Computed values

Q: What does DFT-r2SCAN give for cubic cesium lead tribromide (space group Pm$\bar{3}$m) (-0.8% uniaxial strain parallel to [111])?
A: The mean electron effective mass is 0.23 m_e.

Task: estimate the SevenNet-0 (machine-learned potential) result for TiPdZn$_{2}$ intermetallic (space group P4/mmm) (remark: doubtful: it relaxed to a cell whose proportions differ from the given one's by over 8%).
Answer: elastic constant C44 45.18 GPa, Poisson's ratio (Hill average) 0.403, longitudinal speed of sound in a polycrystal 4.741 km/s, transverse speed of sound in a polycrystal 1.909 km/s and elastic Debye temperature 260.0 K

Q: What does DFT (LDA) give for β-thorium diarsenide?
A: The density of states within about 0.2 eV of the Fermi level is 0.384 states/eV per atom.

Q: What does DFT-PBE give for hafnium mononitride (HfN) (space group Fm$\bar{3}$m) (with the lattice vectors of InN)?
A: The bulk modulus is 168 GPa.
In experiments on unstrained HfN (rock salt, Fm-3m), the bulk modulus is 306 GPa (from single-crystal elastic constants).